crystal	system	functional	remark	result
an O vacancy in amorphous In-Ga-Zn oxide (In:Ga:Zn = 3:2:1)	mean over 3 sites with 1 In + 2 Ga + 1 Zn around the O site	HSE06	a learned potential made the glass; not checked against measurements	lowest single-hop barrier (charge +2, the vacancy moves) 0.58 eV
an O vacancy in amorphous In-Ga oxide (In:Ga = 2:1)	mean over 4 sites with 3 In + 1 Ga around the O site	HSE06	a learned potential made the glass; not checked against measurements	lowest single-hop barrier (charge +2, the vacancy moves) 0.49 eV
interstitially incorporated O2 molecule in amorphous InGaZnO4 prepared by melt quenching at 3 K/ps	average over sites adjacent to voids	DD-PBE0	a learned potential made the glass; not checked against measurements; it may sooner change its charge at most sites; a lower hop is often missed; one hop doesn't show how mobile it is; the sites that gave a value needn't be typical	lowest single-hop barrier (charge 0, O2 moves to another place) 1.71 eV
(N2)_i in amorphous In–Ga–Zn–O (In:Ga:Zn = 1:1:2)	average over sites adjacent to voids	HSE06 (relaxed in HSE06)	a learned potential made the glass; not checked against measurements; a lower hop is often missed; one hop doesn't show how mobile it is	lowest single-hop barrier (charge 0, N2 moves to another place) 1.96 eV